Nb<sub>5</sub>Cu [P4/mmm] was studied in DFT (LDA), where its density of states within about 0.2 eV of the Fermi level equals 1.009 states/eV per atom.

Within OFR2, MgSn2P2 [R-3m] is found to have a density of states within about 0.2 eV of the Fermi level of 0.260 states/eV per atom.

Ti<sub>3</sub>Co<sub>4</sub>Rh [R-3m] was studied in DFT (PBEsol), where its density of states within about 0.2 eV of the Fermi level equals 0.725 states/eV per atom, its shear modulus (Hill average) equals 59.67 GPa, its Young's modulus (Hill average) equals 163.7 GPa, its elastic constant C11 equals 336.3 GPa, its elastic constant C12 equals 189.3 GPa and its elastic constant C13 equals 136.0 GPa.

Zr3In [P63/mmc] was studied in DFT (PBEsol), where its density of states within about 0.2 eV of the Fermi level equals 0.972 states/eV per atom.

Within hybrid DFT (HSE06), PbSiGe<sub>2</sub> [Pmm2] (-1.5% biaxial strain in the (001) plane) is found to have a density of states within about 0.2 eV of the Fermi level of 0.030 states/eV per atom, an energy relative to the unstrained cell of 4.125 meV/atom and a mean in-plane stress, positive in tension of -1.718 GPa.

Within DFT (PBEsol), Ba<sub>2</sub>TaNbO<sub>6</sub> [P4/mmm] is found to have a density of states within about 0.2 eV of the Fermi level of 0.249 states/eV per atom.

RhPdAs [P-62m] was studied in DFT (PBEsol), where its density of states within about 0.2 eV of the Fermi level equals 0.281 states/eV per atom.

In2Al2PAs3 [Cmmm] was studied in DFT (LDA), where its density of states within about 0.2 eV of the Fermi level equals 0.482 states/eV per atom.

Sr2ZrTaO6 [Fm-3m] (-0.5% uniaxial strain along [110]) was studied in OFR2, where its density of states within about 0.2 eV of the Fermi level equals 0.197 states/eV per atom.

Within rVV10, TiPt<sub>2</sub>S<sub>3</sub>Se<sub>3</sub> [P3m1] is found to have a density of states within about 0.2 eV of the Fermi level of 0.170 states/eV per atom, a shear modulus (Hill average) of 28.64 GPa, a Young's modulus (Hill average) of 71.24 GPa, an elastic constant C11 of 148.5 GPa, an elastic constant C12 of 44.44 GPa and an elastic constant C13 of 25.84 GPa.

Au<sub>4</sub>Cu<sub>3</sub>In [I4/mmm] (+1.6% uniaxial strain along [100]) was studied in DFT (r2SCAN), where its density of states within about 0.2 eV of the Fermi level equals 0.314 states/eV per atom and its uniaxial stress, positive in tension equals 0.108 GPa.

Within DFT (r2SCAN), La<sub>2</sub>Ni<sub>2</sub>SnSiP<sub>2</sub> [P4mm] is found to have a density of states within about 0.2 eV of the Fermi level of 0.531 states/eV per atom, a shear modulus (Hill average) of 36.63 GPa, a Young's modulus (Hill average) of 95.51 GPa, an elastic constant C11 of 146.5 GPa, an elastic constant C12 of 66.69 GPa and an elastic constant C13 of 46.56 GPa.

Within DFT (r2SCAN), Cr<sub>5</sub>Cu [P4/mmm] is found to have a density of states within about 0.2 eV of the Fermi level of 0.932 states/eV per atom.

ZnP2 [R3m] was studied in DFT (r2SCAN), where its density of states within about 0.2 eV of the Fermi level equals 0.305 states/eV per atom and its mean Fermi velocity equals 9.735 10⁵ m/s.

SrAgAs [P-6m2] was studied in TM, where its density of states within about 0.2 eV of the Fermi level equals 0.190 states/eV per atom and its mean Fermi velocity equals 3.540 10⁵ m/s.

Within DFT (PBEsol), LaIrPdSb<sub>2</sub> [P4/nmm] (-1.5% uniaxial strain along [001]) is found to have a density of states within about 0.2 eV of the Fermi level of 0.420 states/eV per atom, an energy relative to the unstrained cell of 1.779 meV/atom and a uniaxial stress, positive in tension of -1.296 GPa.

Within DFT (PBEsol), LiScHfCoCu<sub>2</sub>Al<sub>3</sub> [Pm] is found to have a density of states within about 0.2 eV of the Fermi level of 0.613 states/eV per atom, a shear modulus (Hill average) of 43.42 GPa, a Young's modulus (Hill average) of 114.2 GPa, a Poisson's ratio (Hill average) of 0.315, a longitudinal speed of sound in a polycrystal of 5.113 km/s and a transverse speed of sound in a polycrystal of 2.659 km/s.

Gd<sub>4</sub>BiSbO<sub>4</sub> [P4/mmm] was studied in hybrid DFT (HSE06), where its density of states within about 0.2 eV of the Fermi level equals 0.118 states/eV per atom, its spin polarisation near the Fermi level equals -1.02 % and its largest spin moment on one atom equals 6.934 μB.

Within DFT (LDA), Sr<sub>2</sub>Rh<sub>2</sub>Ni [Immm] is found to have a density of states within about 0.2 eV of the Fermi level of 0.946 states/eV per atom.

Within DFT (r2SCAN), MnCo [Pm-3m] is found to have a density of states within about 0.2 eV of the Fermi level of 0.772 states/eV per atom, a mean Fermi velocity of 3.601 10⁵ m/s, a spin polarisation near the Fermi level of 81.70 % and a largest spin moment on one atom of 3.095 μB.

Within DFT (PBEsol), EuSrTi<sub>2</sub>O<sub>6</sub> [I-42m] (-1.5% biaxial strain in the (001) plane) is found to have a density of states within about 0.2 eV of the Fermi level of 1.029 states/eV per atom, a spin polarisation near the Fermi level of 86.47 %, a largest spin moment on one atom of 6.420 μB, an energy relative to the unstrained cell of 5.787 meV/atom and a mean in-plane stress, positive in tension of -5.098 GPa.

Within r2SCAN-L, MnFe2PdPt2 [P4mm] (on the lattice of MnFe2PdNi2) is found to have a density of states within about 0.2 eV of the Fermi level of 0.570 states/eV per atom, a spin polarisation near the Fermi level of -34.84 % and a largest spin moment on one atom of 3.662 μB.

ReFeRhGe [F-43m] was studied in mBEEF, where its density of states within about 0.2 eV of the Fermi level equals 0.831 states/eV per atom, its mean Fermi velocity equals 2.686 10⁵ m/s, its spin polarisation near the Fermi level equals 39.82 % and its largest spin moment on one atom equals 2.056 μB.

Within DFT (r2SCAN), Ta3Pd2 [I4/mmm] (-3% biaxial strain in the (100) plane) is found to have a density of states within about 0.2 eV of the Fermi level of 0.701 states/eV per atom, an energy relative to the unstrained cell of 16.22 meV/atom and a mean in-plane stress, positive in tension of -5.236 GPa.

WFe<sub>2</sub>Ni [P4/mmm] (+0.8% biaxial strain in the (001) plane) was studied in DFT (LDA), where its density of states within about 0.2 eV of the Fermi level equals 0.901 states/eV per atom, its mean Fermi velocity equals 2.712 10⁵ m/s and its largest spin moment on one atom equals 0.000 μB.

Mg<sub>3</sub>LiAg<sub>2</sub> [P4/mmm] was studied in DFT (PBEsol), where its density of states within about 0.2 eV of the Fermi level equals 0.318 states/eV per atom.

MoPd<sub>2</sub> [Cmcm] was studied in N12, where its density of states within about 0.2 eV of the Fermi level equals 0.580 states/eV per atom.

Within DFT (LDA), MoPt2 [Immm] is found to have a density of states within about 0.2 eV of the Fermi level of 0.609 states/eV per atom and a mean Fermi velocity of 5.375 10⁵ m/s.

Within r2SCAN+rVV10, PtNi<sub>7</sub> [P-6m2] is found to have a density of states within about 0.2 eV of the Fermi level of 1.435 states/eV per atom, a spin polarisation near the Fermi level of -78.95 % and a largest spin moment on one atom of 0.823 μB.

IrGa<sub>2</sub>Al<sub>6</sub> [P-62m] was studied in WC, where its density of states within about 0.2 eV of the Fermi level equals 0.296 states/eV per atom.

CuCo<sub>2</sub>Sn<sub>2</sub> [Pmma] was studied in optB88-vdW, where its density of states within about 0.2 eV of the Fermi level equals 0.680 states/eV per atom, its spin polarisation near the Fermi level equals -17.42 % and its largest spin moment on one atom equals 0.326 μB.

Within LAK, Ti<sub>2</sub>VSi<sub>3</sub> [Amm2] (-0.5% biaxial strain in the (010) plane) is found to have a density of states within about 0.2 eV of the Fermi level of 0.527 states/eV per atom.